{"compound": "amorphous mixed oxide of indium, gallium and zinc in the atomic proportions 1:4:1", "system": "O atom (bonded to 3 Ga; 2.59 Å from the defect) at interstitial H (charge -1; as a hydroxyl; nearest metals Ga at 2.4 Å, In at 2.7 Å, Ga at 3.0 Å, Ga at 3.3 Å and Ga at 3.4 Å)", "method": "HSE06 on r2SCAN geometries", "remark": "such values missed their lab check; a learned potential made the glass; metals trap two of the electrons, and in HSE06 such forms are almost never as stable as charge +1; includes a lasting rearrangement of the glass", "¹⁷O QCC (C_Q) [MHz]": 6.34}
{"compound": "non-crystalline HfO2 bearing 6.7 OH nm⁻², then with Cl in place of OH at 6.7 nm⁻²", "system": "recoil ejection of HfCl4 from the surface, HfCl4 with its shared ligands kicked outward normal to the surface, its Hf bonded to 2 surface O atoms and its Cl atoms making 4 bonds to surface Hf, Hf 2.37 Å under the uppermost atom, 1.19 nm², 0 K", "method": "PBEsol on r2SCAN geometries", "remark": "not checked against measurements; a learned potential made the glass", "energy to remove a neutral HfCl4 fragment to infinity without any relaxation [eV]": 12.55}
{"compound": "Si(100)-(2×1), with one OH and one H on each dimer, and every OH on the same side of the row", "system": "C atom (in C12H31MoN4; bonded to N and 3 C; one of 2 alike) of reacted Mo(NtBu)2(NMe2)2 (turned into C12H31MoN4 (with H from the slab, on O)), coverage 0.42 per nm²", "method": "PBEsol ΔSCF on r2SCAN+rVV10 geometries", "remark": "its lab check passed, but had no case like this; the surface is metastable, as it has a lower form; other products may be lower", "C 1s core ionization energy (relative to the vacuum level of the surface with no adsorbate, calibrated using one experimental peak) [eV]": 290.83}
{"compound": "clean Al(111)", "system": "ordered monolayer of the thiol C2H6S (R-SH → RS* + ½ H2, R = ethyl), packing density 4.84 molecules/nm², 1 per supercell", "method": "optB88-vdW on rev-vdW-DF2 geometries", "remark": "not checked against measurements; noisy by about 0.05 eV", "work function Φ of the uncoated substrate [eV]": 4.26}
{"compound": "interstitial hydrogen near the SiO2-on-Si0.5Ge0.5(001) interface, Si0.5Ge0.5 strained to Si", "system": "0.6 Å into the amorphous SiO2 from interface 1, bonded to 2 Si at charge +1, bonded to 1 Si at charge -1, Fermi level at the VBM of Si0.5Ge0.5, against H2 molecules", "method": "HISS", "remark": "one site in one model; not checked against measurements", "formation energy, charge state +1 [eV]": 0.97}
{"compound": "clean Ru(10-10)", "system": "ordered monolayer of the carboxylic acid C9H18O2 (R-COOH → RCOO* + ½ H2, R = octyl), packing density 3.49 molecules/nm², 2 per supercell", "method": "BEEF-vdW on rev-vdW-DF2 geometries", "remark": "this kind of calculation missed its lab check; such changes were mostly too negative", "WF shift vs. uncoated substrate [eV]": -1.06}
{"compound": "non-crystalline InGaZnO4", "system": "O atom (neighbours Zn at 1.88 Å (which has 4 O), Zn at 2.02 Å (4 O), Zn at 2.03 Å (4 O), In at 2.31 Å (4 O); 2.54 Å from the defect) at an O vacancy holding one H (charge -1; as H on metal; the missing O was bonded to 2 In, 1 Ga and 1 Zn; nearest metals In at 1.8 Å, Zn at 1.9 Å, Ga at 2.3 Å, In at 2.6 Å and Zn at 3.0 Å)", "method": "LAK ΔSCF on r2SCAN geometries", "remark": "not checked against measurements; a learned potential made the glass; it may ionize in a larger cell; metals trap two of the electrons, and in HSE06 such forms are almost never as stable as charge +1; without the cell's charged background, about 0.2 eV higher per unit of positive charge", "O 1s core-level binding energy shift relative to the O average in the defect-free film [eV]": -0.85}
{"compound": "Mo", "space_group": "Im-3m", "system": "randomly distributed Cu_Mo substitutional defects, 6.0 defects per 100 lattice sites, static lattice, directionally averaged", "method": "LDA + Kubo-Greenwood on PBEsol geometries", "residual (zero-temperature) resistivity [micro-ohm cm]": 33.1, "residual electrical resistivity normalized by defect concentration [μΩ cm per % of sites]": 5.5}
{"compound": "monoclinic ZrO2", "space_group": "P21/c", "system": "nickel-on-zirconium substitution, charge +2, spin 1, about C1 symmetry, nucleus: O with 3 Zr at 2.03 to 2.21 Å, 2.79 Å from the atom with the most spin", "method": "DD-PBE0 on HSE06 geometries", "remark": "a lower, rearranged state exists", "Fermi contact hyperfine coupling a_iso of ¹⁷O [MHz]": -4.00, "anisotropic part b of the ¹⁷O hyperfine interaction (A∥ = a_iso + 2b) [MHz]": -3.77, "net unpaired spin inside the atomic Voronoi polyhedron [electrons]": 0.045}
{"compound": "Ir(111)-(2×2)-O (θ = 1/4, fcc sites)", "system": "Cr atom (in C4CrO4; bonded to 4 C, and to 3 Ir of the surface) of reacted Cr(CO)6 (split into C4CrO4 (on Ir), CO2 (with O from the slab, with no bond to the surface) and CO (on Ir)), adsorbed at an areal density of 0.98/nm²", "method": "r2SCAN+rVV10", "remark": "other products may be lower", "minimum Cr–C bond length [Å]": 1.84, "length of the longest chromium–carbon bond [Å]": 1.91, "minimum Cr–Ir bond distance to the substrate [Å]": 2.58, "longest Cr–Ir(surf) bond length [Å]": 3.02, "height along the surface normal, measured from the adsorbate-free slab's topmost heavy atom [Å]": 1.0}
{"compound": "SiC", "space_group": "F-43m", "system": "Al interstitial at the C-core Lomer dislocation, Burgers vector 1/2⟨110⟩, line along ⟨110⟩, glide plane (001), core structure: 5/7 ring, one defect per 12.3 Å of line", "method": "DFT (r2SCAN)", "remark": "this method missed its lab check in Si; the crystal between the cell's cores is strongly sheared", "binding energy to the dislocation (positive = attractive) at a Fermi level 0.34 eV above the VBM [eV]": 2.09, "binding energy to the dislocation (positive = attractive) at a Fermi level 1.66 eV above the VBM [eV]": 5.02}
{"compound": "amorphous mixed oxide of indium, gallium and zinc in the atomic proportions 4:1:1", "system": "O atom (bonded to 3 In and 1 Ga; 3.29 Å from the defect) at interstitial H (charge +1; as a hydroxyl; nearest metals Ga at 2.6 Å, In at 2.6 Å, In at 2.8 Å, In at 3.0 Å and In at 3.3 Å)", "method": "LAK on r2SCAN geometries", "remark": "such values missed their lab check; a learned potential made the glass; the structure isn't a minimum in HSE06; includes a lasting rearrangement of the glass", "¹⁷O QCC (C_Q) [MHz]": -2.37}
{"compound": "reaction Ru(chd)(CO)3* → Ru(chd)(CO)2* + CO* on Ru/Si-terminated CsCl-type RuSi(110)", "system": "chd: 1,3-cyclohexadiene", "method": "RPBE//rev-vdW-DF2", "remark": "the reactant is unbound in this method, so this means little", "forward barrier Ea,fwd, referenced to the adsorbed reactant [eV]": 0.40}
{"compound": "adsorbed CH3 on Me-amd-precovered (2.5 nm⁻²) Al/Sc-terminated Al3Sc(111)", "system": "2.03 nm² cell, Me-amd: N,N'-dimethylacetamidinate", "method": "r2SCAN+rVV10//rev-vdW-DF2", "remark": "the same calculation in rev-vdW-DF2 missed its lab check on clean surfaces; the clean surface's cell may differ in width", "E_ads − E_ads(clean surface), positive if weaker [eV]": 0.22}
{"compound": "Ga in place of one N atom 4.8 Å below the N-terminated ε-TaN(10-11) surface", "method": "RPBE on rescaled rev-vdW-DF2 geometries", "remark": "the same calculation in rev-vdW-DF2 missed its lab check on pure metals", "E_sub(Ga_N) with μ_Ga = E(GaH3, g) − 3/2 E(H2) and μ_N = E(NH3, g) − 3/2 E(H2) [eV]": 5.38}
{"compound": "Ti2AlN", "space_group": "P63/mmc", "system": "interstitial vanadium diffusion", "method": "DFT (r2SCAN)", "transition-state vanadium magnetic moment [Bohr magnetons]": 1.90, "relaxation volume at the saddle point [Å³]": 13.0, "minimum V-Al distance at the transition state [Å]": 2.57, "minimum V-Ti distance at the transition state [Å]": 2.67}
{"compound": "O-for-N substitution near the SiO2/Si3N4 interface", "system": "a-Si3N4 side, 0.5 Å from interface 2, site with 3 Si nearest neighbors", "method": "hybrid DFT (HSE06)", "remark": "one site in one model; this method missed its lab check", "Fermi level above the amorphous Si3N4 VBM at which charge states +1 and 0 have equal formation energy [eV]": 2.19, "trap level (+1/0) below EC of a-Si3N4 [eV]": 2.26, "Fermi level above the amorphous SiO2 VBM at which charge states +1 and 0 have equal formation energy [eV]": 4.52, "trap level (+1/0) below EC of a-SiO2 [eV]": 2.96, "Fermi level above the amorphous Si3N4 VBM at which charge states 0 and -1 have equal formation energy [eV]": 2.65, "trap level (0/-1) below EC of a-Si3N4 [eV]": 1.79}
{"compound": "gaseous triplet RuH(OC6H5)(tmm)(CO)2", "system": "tmm: trimethylenemethane", "method": "ωB97X-D3(BJ)", "remark": "a species has a lower, rearranged form; a species is a high-lying triplet, not what would really form", "μ [D]": 3.76}
{"compound": "hexagonal GaN", "system": "boron-on-gallium substitution adjacent to a nitrogen interstitial, charge +2, Cs symmetry, local vibrational mode: the 3rd highest of 11", "method": "HSE06 at r2SCAN's lattice", "harmonic vibrational frequency [cm^-1]": 994}
{"compound": "wurtzite AlN", "system": "gold-on-aluminum substitution, defect charge -1, electron spin 1/2, point symmetry close to C_3v", "method": "PBEsol on HSE06 geometries", "N↑ − N↓ summed over all Al atoms [electrons]": 0.04, "N↑ − N↓ summed over all Au atoms [electrons]": 0.35, "N↑ − N↓ summed over all N atoms [electrons]": 0.60}
{"compound": "isolated Al adatom at the A-type step (square microfacet) of Ni(111)", "method": "RPBE", "total-energy difference, adatom at the base of the step minus adatom on the terrace [eV]": -0.898}
{"compound": "cubic SrTiO3 (Pm-3m) with Y at 12.5% of the Sr positions and a dopant density of 2.1 × 10²¹ /cm³", "system": "periodic charge-neutral doping, pristine r2SCAN lattice constants, SOC not included", "method": "LAK on r2SCAN geometries", "remark": "not checked against measurements; forms that distort the whole host were lower", "rigid-band Fermi level above the CBM of the pristine host at the same electron density [eV]": 0.214, "D(EF) for rigid bands of the pure host at matched electron density [per eV per cm³]": 1.7e+22}
{"compound": "the second transition state in the aqueous cleavage of the Si-N bond of Si(OH)3-NHSiH3 (a cluster model of silicon nitride) by acid hydrolysis with H3O⁺", "system": "6 further explicit waters, etchant at 1 mol/L, associative path; at this point: Si-N breaks and H transfer", "method": "B3LYP-D4/C-PCM", "r(Si–N_leaving) [Å]": 2.522, "absolute value of the imaginary frequency [cm^-1]": 86}
{"compound": "(0001)-oriented β-Si3N4 with 6.0 NH2 and 6.0 NH surface species per nm²", "system": "band of the Hf-N stretch of NH bonded to Hf and N (mixed with the rock of NH2 bonded to Hf and Si; one mode per cell) at the reacting site after the step N-HfCl3* + N2H4 → N-HfCl2(NHNH2)* + HCl (earlier: HfCl4 binds at N-H and loses Cl as HCl), in-plane cell area of 1.5 nm²", "method": "DFT (PBEsol)", "remark": "such values missed their lab check in r2SCAN+rVV10; the product may have lower forms; less sure, as it couples to atoms that were held", "harmonic frequency [cm^-1]": 464}